Simulation summary

1. CaAg2SnBr6 in R-3: r²SCAN+rVV10 hole effective mass in the ab plane 2.4 m_0, m$_h$* (∥ c) 3.1 m_0
2. β-Zn$_2$P$_2$O$_7$: r²SCAN hole effective mass m$_h$* at 30° from the (001) normal 0.99 m_0, hole eff. mass (b direction) 1.1 m_0, m$_h$* (30° from a) 5.7 m_0
3. tetragonal HfSrO$_3$ in P4/mbm, no. 127: r²SCAN hole effective mass in the ab plane 2.9 m_0, m$_h$* (∥ c) 1.0 m_0
4. triclinic Ga$_2$MgTe$_2$Se$_2$ in P1, no. 1: r²SCAN+rVV10 effective mass of holes in a direction inclined at 20° to [01−1] 0.29 m_0, m$_h$* (2° from a) 1.6 m_0, effective mass of holes at 16° to the ac-plane normal 6.2 m_0
5. C14H19NO4S in P21: r²SCAN+rVV10 hole effective mass along the a axis 4.0 m_0, hole eff. mass (b direction) 16 m_0
6. monoclinic Ba$_6$P$_2$NF$_3$ in C2/m, no. 12: r²SCAN+rVV10 hole eff. mass (b direction) 2.5 m_0, m$_h$* (17° from a) 2.7 m_0, hole effective mass m$_h$* at 17° from the (001) normal 29 m_0
7. triclinic C$_{18}$H$_{12}$MnN$_2$O$_4$ in P-1, no. 2: r²SCAN+rVV10 effective mass of holes in a direction inclined at 22° to [110] 38 m_0
8. rhombohedral SmNd$_3$Rb$_4$Se$_8$ in R-3m, no. 166: r²SCAN+rVV10 hole effective mass in the ab plane 0.54 m_0, m$_h$* (∥ c) 3.1 m_0